Calculated properties

free-standing (011) slab of monoclinic (P21/c) Hf0.5Zr0.5O2 with 8 cation layers, cations ordered in alternating Hf and Zr planes, 1 HF per surface, in-plane cell area 38 Å² by r²SCAN+rVV10 (remark: not checked against measurements; sensitive to the arrangement of H) => mean bond length of F bound to 1 cation (at the face with the higher vacuum level) 1.93 Å, mean Bader charge of F bound to 1 cation (at the face with the higher vacuum level) -0.72 e, ⟨d_M–O⟩ for μ_3-O at the higher-E_vac surface 2.11 Å, mean Bader charge q_B of oxygen with 3 cation neighbours at the face where the vacuum level is higher -1.31 e, avg. bond length of OH bound to 2 cations (higher-E_vac face) 2.19 Å, mean q_Bader of OH bound to 2 cations (face with higher E_vac) -0.67 e
reaction Ir(C2H4)2(Cp)* → Ir(cyclo[CCHCHCHCH])(C2H4)2* + H* on Ir(111) precovered with 3.7 NH per nm², surface cell area 1.61 nm² by harmonic transition-state theory on r²SCAN+rVV10//rev-vdW-DF2 (remark: the same calculation in rev-vdW-DF2 missed its lab check on clean surfaces' barriers; the layer has a lower arrangement that the search missed; the layer rearranges into a lower form than its reference; the search may have missed a lower arrangement of the layer; any barrier to entering the layer is left out; may be too fast, as any rise to the separated fragments isn't counted) => base-10 logarithm of the reaction probability per incident gas molecule at 300 °C, if not blocked by the layer 0.0
clean surface of HfO2 in the amorphous phase, surface O atom (bonded to H and 2 Hf; 0.4 Å below the adsorbate-free surface's top heavy atom) beside reacted MeOH (split into CH3O (on Hf) and H (on O)), θ = 0.84 nm⁻² by r²SCAN+rVV10 (remark: one small patch, and a learned potential made the glass; other products may be lower) => d(O–H) 0.96 Å, smallest bonded O–Hf distance 2.19 Å, maximum O–Hf bond length 2.20 Å
gaseous InH2(SiMe3), name: dihydrido(trimethylsilyl)indium by binary-encounter-Bethe (BEB) theory on G0W0 levels//ωB97X-D3(BJ) (remark: not checked against measurements) => 70 eV total electron ionisation (EI) cross-section 18.8 Å², 100 eV total electron ionisation (EI) cross-section 18.0 Å², 200 eV total electron ionisation (EI) cross-section 14.0 Å², 500 eV total electron ionisation (EI) cross-section 8.19 Å², 1000 eV total electron ionisation (EI) cross-section 4.97 Å²
iridium(IV) oxide in #136, Mg diffusion by exchange with a vacancy, replacing iridium, with an iridium-site vacancy as its partner by DFT (r2SCAN) (remark: not checked against measurements; a structure wasn't relaxed in its final electronic state; activation energies built on it missed their lab check) => migration energy along [1-10] 5.07 eV, upper bound on the migration barrier for three-dimensional diffusion 5.20 eV, highest transition-state energy among the impurity hops, referenced to the ground-state impurity–vacancy complex 3.09 eV
α-cristobalite SiO2(101) with 4.9 single silanols per nm², etch step (*O)2GeF2 + HF(g) + H2O(g) → (*O)GeF3 + *OH + H2O(g) (HF breaking the Ge-O back bond, with H2O as the proton's relay; once the site has reacted with 1 HF; Ge in place of the reacting Si atom), 1.63 nm² cell by r²SCAN+rVV10 => computed electronic band gap of the thin slab prior to the step, with surface states included 6.22 eV, computed thin-slab E_gap incl. surface states after reaction and desorption of any volatile product 5.47 eV
Mo(110)-(2×1) with 0.5 ML of O in threefold hollow sites, N atom (in C9H17N2Zr; bonded to 2 C and Zr) of reacted ZrCp(NMe2)3 (split into C9H17N2Zr (on Mo and O) and C2H6N (on Mo)), θ = 0.89 nm⁻² by RPBE ΔSCF on r²SCAN+rVV10 geometries (remark: not checked against measurements; other products may be lower) => core-level N 1s binding-energy shift (relative to N bonded to 2 C and Zr in gaseous ZrCp(NMe2)3, a mean over 3 such atoms, after adding the adsorbate-free surface's work function) 0.10 eV
zincite (zinc monoxide), P-for-O substitution, total magnetic moment 0 μB for q = +7 and 1 μB for q = +6 by HISS (remark: it has rearranged away from the named sites; the same atoms are lower as another defect; an unsure charge correction; this method missed its lab check) => transition level ε(+7/+6) measured from the VBM 1.05 eV, transition level ε(+7/+6) measured down from the CBM 2.41 eV
Si2Cl6 adsorbed on bare Si0.5Ge0.5(100), with buckled dimers (p(2×2)), coverage 0.82 per nm², intact by r²SCAN+rVV10 (remark: one random arrangement of the alloy; at best metastable, as a reacted form is lower in r2SCAN+rVV10) => net charge of the adsorbed species by Bader partitioning -0.70 e, change in vacuum level on adsorption 0.42 eV
dissociation of adsorbed CO2 into adsorbed CO and O on the Hf/N-terminated HfN(100) surface by RPBE//rev-vdW-DF2 => E_TS − E_IS, with the adsorbed reactant as initial state 0.18 eV, apparent activation energy relative to the gas-phase reactant -0.88 eV
alpha-gallium mononitride, Be-for-Ga substitution neighboring a S-for-N substitution, global-minimum configuration found for each charge state by DFT (r2SCAN) (remark: not checked against measurements) => lowest principal elastic dipole moment at charge 0 (positive sign: defect expands the lattice) 4.2 eV, intermediate eigenvalue of the elastic dipole tensor in charge state 0 (positive for lattice expansion) 4.8 eV, highest principal component of the elastic dipole tensor, P_max (charge state 0, positive for expansion of the host) 7.6 eV
adsorbate-free θ-phase TaN(0001) with Ta as the top layer, ordered monolayer of the carboxylic acid C5H10O2 (R-COOH → RCOO* + ½ H2, R = butyl), 3.84 molecules per square nanometre, with 2 in the computational cell by optB88-vdW on rev-vdW-DF2 geometries (remark: not checked against measurements; noisy by about 0.05 eV) => work function of the surface without the monolayer 5.26 eV
thermal TiI4/Si2H6 ALD of TiSi2 on C54-TiSi2(131) with Si/Ti termination (a < b < c setting), doses: 10 Pa for 2 s then 100 Pa for 10 s, with 5 s purges by a mean-field microkinetic model on optB88-vdW//rev-vdW-DF2 (worse than guessing on published processes) (remark: this model missed its lab check; some by-products' volatility is assumed; saturation is unsure, as dense layers rebuild the surface) => minimum temperature of the ALD window, scanned from 50 to 400 °C 325 °C, upper edge of the ALD window within the scanned range of 50 to 400 °C 400 °C
amorphous indium-gallium oxide (3:1 In:Ga), In atom (bonded to 6 O at 2.06 to 2.36 Å), no defects, quench #8 by DFT (r2SCAN) (remark: such values missed their lab check, which had only other elements; a learned potential made the glass) => ¹¹⁵In nuclear quadrupole coupling constant (C_Q) -206 MHz, η_Q 0.60
unsupported 6-cation-layer (100) slab cleaved from ferroelectric o-HfO2 (Pca21), polar axis c, 1×2 cell, bare, doped with 1 La for Hf and 1 F for O per 51 Å² cell, dopants in the middle layers by LDA on r²SCAN+rVV10 geometries (remark: not checked against measurements) => La dopant solution energy vs. hexagonal La2O3 and HF taken in and monoclinic HfO2 and H2O expelled -0.308 eV per La, absolute difference in vacuum-level step between the doped and undoped films 0.11 eV
amorphous indium-zinc oxide (1:2 In:Zn), In atom (bonded to 6 O; 3.75 Å from the defect) at an O vacancy holding one H (charge +1; as H on metal; the missing O was bonded to 1 In and 3 Zn; nearest metals Zn at 1.7 Å, Zn at 2.0 Å, Zn at 2.3 Å, In at 2.8 Å and In at 3.1 Å) by DFT (r2SCAN) (remark: such values missed their lab check, which had only other elements; a learned potential made the glass; includes a lasting rearrangement of the glass) => ¹¹⁵In nuclear quadrupole coupling constant (C_Q) -127 MHz, η_Q 0.51
rutile germanium oxide, N-for-O substitution neighboring a Si-for-Ge substitution, charge 0, spin 1/2, about C2v symmetry, nucleus: Ge with 6 O at 1.88 to 1.93 Å, 4.41 Å from the atom with the most spin by DD-PBE0 on HSE06 geometries => germanium-73 quadrupole coupling constant (QCC) 17.6 MHz, atomic spin population (Voronoi partitioning) -0.001 electrons
pristine TiN(100), N atom (in C2H6N; bonded to 2 C, and to 2 Ti of the surface) of the adsorbed product of the step Hf(NMe2)3* → Hf(NMe2)2* + NMe2* (earlier: Hf(NMe2)4 dissociates at its bond to NMe2), θ = 0.86 nm⁻² by RPBE ΔSCF on r²SCAN+rVV10 geometries (remark: not checked against measurements; the program warned about the relaxation's electronic state; the product may have lower forms) => work-function-corrected N 1s BE shift (adsorbate-free surface Φ added) relative to N bonded to 2 C and Hf in gas-phase TDMAHf -2.46 eV
an intermediate of the gas-phase ligand exchange W(CH3)6 + AlH3 → WH(CH3)5 + AlH2(CH3), singlet, with both the old and the new bonds by ωB97M-V//ωB97X-D3(BJ) (remark: not checked against measurements) => relative enthalpy at 298 K (vs. separated reactants) -114.9 kJ mol⁻¹
niobium disilicide in #180, Zr-for-Si substitution, rich limits from the elemental reference phases or the onset of spontaneous vacancy formation, neglecting secondary compound phases by DFT (r2SCAN) (remark: not checked against measurements) => solution energy of Zr under Nb-rich conditions, relative to bulk Zr 1.06 eV, solution energy of Zr under Si-rich conditions, relative to bulk Zr 1.86 eV
a-Al2O3-coated a-In3GaZn2O8, In atom (bonded to 4 O at 2.14 to 2.44 Å and 1 Ga at 2.71 Å; 1.9 Å from the defect's centre; 0.3 Å into the amorphous In3GaZn2O8 from the interface) at an O vacancy (charge 0; 1.1 Å into the amorphous In3GaZn2O8 from the interface) in a stack by PBEsol ΔSCF on HSE06 geometries (remark: atoms' shifts narrowly missed their lab check; one small model of the interface; includes a wider rearrangement of the stack; atoms move off their sites) => In 3d chemical shift relative to the same atom in the absence of the defect -0.33 eV, initial-state contribution to the In 3d core-level shift relative to the same atom without the defect 0.17 eV, final-state relaxation contribution to the In 3d BE shift vs. the same atom with no defect -0.50 eV
oxidative addition reaction RhH(CO)3 + PH3 → RhH2(PH2)(CO)3 in the gas phase by ωB97X-D3(BJ) => reaction entropy ΔS_r (298 K, 1 bar) -147.2 J/(mol K), ZPE correction to ΔH_rxn 10.2 kJ mol⁻¹
Si2N2O (amorphous, surface groups per nm²: 1.7 NH2, 3.4 OH, 3.4 NH), etch step (*N)(*O)2SiF + HCl(g) → (*N)(*O)SiClF + *OH (HCl breaking the Si-O back bond), reacting Si (pre-reaction bonds Si–F 1.59, Si–O 1.62/1.62, Si–N 1.70 Å), 1.62 Å bond broken, 1.18 nm² slab cell by rev-vdW-DF2//r²SCAN+rVV10 (remark: r2SCAN+rVV10 missed its lab check on barriers; its edge-sharing tetrahedra may be unusually reactive; one patch of a glass that a learned potential made; one site of one small amorphous model; the surface is metastable, as it has a lower form) => E(TS) − E(separated reactants) 0.64 eV, reverse activation energy 0.47 eV
3C-carborundum in #216, Ge-for-Si substitution, neutral charge state by HSE06 (partly with r²SCAN force constants) + T-matrix (remark: not checked against measurements) => lowest resonance frequency of phonon scattering from scattering phase shifts, sharp and broad resonances alike 6.8 THz